First-principles data

Formula & Symmetry & Method & Atomic volume [Å³ per atom] \\
\hline
Cu2CdSiSe4 & Pc & r2SCAN+rVV10 & 22.2 \\
PdNi$_{2}$Tm$_{5}$ & No. 140 & r2SCAN meta-GGA & 21.7 \\
InNiTm$_{4}$ & No. 216 & r2SCAN meta-GGA & 24.5 \\
Cu$_{3}$NiO$_{9}$P$_{2}$ & No. 14 & r2SCAN+U & 10.6 \\